Computed values

[harmonic transition-state theory on RPBE//rev-vdW-DF2] the reaction Al(CH3)3Cl* → Al(CH3)3* + Cl* on Mo(111) (remark: no saddle, as the path falls straight to the products): log10 of the forward rate constant in s⁻¹ at 200 °C = 10.0, log10 of the forward rate constant in s⁻¹ at 300 °C = 10.3, log10 of the forward rate constant in s⁻¹ at 400 °C = 10.6, log10 of the reverse rate coefficient in s⁻¹ per surface site at 300 °C, for unit coverages of the reacting species = -2.1